Calculated properties

formula & symmetry & case & functional & remark & E_form [eV] & lab value \\
\hline
MnS (manganese(II) sulfide) & No. 166 & neutral Mn vacancy (V(Mn)), 28-atom simulation cell, S-rich chemical potentials & PET-OMat-S (machine-learned potential) & - & -1.06 & - \\
Cd3HgSe4 & P-43m & neutral Cd vacancy, 32-atom cell, from the pure elements & DFT (PBEsol) & - & 3.06 & - \\
As5Ga2In3 & No. 8 & neutral In vacancy (V(In)) (site 1 of 2), supercell size: 30 atoms, reference: pure elements & MACE-MPA-0 (machine-learned potential) & - & 1.97 & - \\
BiSb5Se3Te6 & No. 1 & neutral antisite Se on the Sb sublattice (Se(Sb)) (site 1 of 5), supercell size: 30 atoms, reference: pure elements & PBE+D4 & doubtful: it includes the strain energy of another functional's geometry & 1.00 & - \\
Al2O3 (aluminum oxide) & No. 160 & neutral O vacancy (V(O)) (site 1 of 3), 35-atom simulation cell, Al-rich chemical potentials & PET-OMat-S (machine-learned potential) & - & 0.79 & - \\
hcp Ag & P63/mmc & neutral Ag vacancy, 36-atom cell, from the pure elements & EAM (force field) & - & 0.97 & Ag (fcc, Fm-3m): vacancy formation energy 1.11 eV \\
As3RbZn4 & No. 123 & neutral interstitial As (As(i)), supercell size: 32 atoms, reference: pure elements & DFT (PBE) & - & 1.58 & - \\
F8HfNa3 & No. 63 & neutral interstitial H atom (H(i)), supercell size: 24 atoms, reference: pure elements & DFT (PBE) & - & -3.82 & - \\
Ge5Si3 & No. 156 & neutral Si vacancy (V(Si)) (site 3 of 3), 32-atom simulation cell, Si-rich chemical potentials & DFT (PBE) & - & 2.10 & - \\
SSeZr & No. 74 & neutral S vacancy (V(S)), supercell size: 24 atoms, reference: pure elements & DFT (r2SCAN) & - & 3.40 & - \\
NbMoSe3Te & P3m1 & neutral Mo vacancy, 24-atom cell, from the pure elements & MACE-MPA-0 (machine-learned potential) & doubtful: it includes the strain energy of another functional's geometry & 3.76 & - \\
CN2Ta6 & No. 149 & neutral antisite C on the N sublattice (C(N)) (site 1 of 2), supercell size: 27 atoms, reference: pure elements & DFT (PBE) & doubtful: it includes the strain energy of another functional's geometry & 1.06 & - \\
Cd2SnSe3 & P-3m1 & neutral Sn interstitial, 24-atom cell, from the pure elements & DFT (r2SCAN) & doubtful: it includes the strain energy of another functional's geometry & 3.05 & - \\
PtS2 & - & neutral S vacancy in a sheet, under +2% of biaxial strain in its plane, 36-atom cell, S-rich & DFT (PBE) & doubtful: it includes the strain energy of another functional's geometry & 1.89 & - \\
Cu2AlGaS4 & P-3m1 & neutral Al vacancy, 32-atom cell, from the pure elements & DFT (PBE) & - & 5.20 & - \\
Al5CuNbTi & No. 123 & neutral antisite Al on the Ti sublattice (Al(Ti)), supercell size: 32 atoms, reference: pure elements & DFT (PBEsol) & - & 0.59 & - \\
4H-silicon carbide & - & neutral interstitial O atom (O(i)), biaxially strained by -0.75% in the (0001) plane, supercell of 32 atoms, carbon-rich & DFT (PBE) & - & 1.40 & - \\
vacancy-ordered double perovskite Cs2SnCl6 & Fm-3m & neutral Sn vacancy, 36-atom cell, from the pure elements & r²SCAN+rVV10 & doubtful: it includes the strain energy of another functional's geometry & 7.95 & - \\
CuCr2S4 (copper thiochromite) & No. 141 & neutral Cu vacancy (V(Cu)), supercell size: 28 atoms, reference: pure elements & SevenNet-l3i5 (machine-learned potential) & - & 1.33 & - \\
La3O6Y & No. 156 & neutral O vacancy (V(O)) (site 5 of 6), supercell size: 40 atoms, reference: pure elements & DFT (PBEsol) & - & 6.47 & - \\
L21 AlFe2Nb & - & neutral antisite Nb on the Al sublattice (Nb(Al)), supercell size: 32 atoms, reference: pure elements & SevenNet-0 (machine-learned potential) & - & 1.75 & - \\
FeSi-type ruthenium monosilicide & - & neutral Ru vacancy (V(Ru)), 32-atom simulation cell, Si-rich chemical potentials & SevenNet-l3i5 (machine-learned potential) & - & 0.11 & - \\
MoO4W & No. 187 & neutral interstitial O (O(i)), supercell size: 24 atoms, reference: pure elements & DFT (LDA) & doubtful: it includes the strain energy of another functional's geometry & 2.05 & - \\
Cs3N2Y3 & No. 189 & neutral Cs vacancy (V(Cs)), supercell size: 24 atoms, reference: pure elements & SevenNet-l3i5 (machine-learned potential) & - & -0.54 & - \\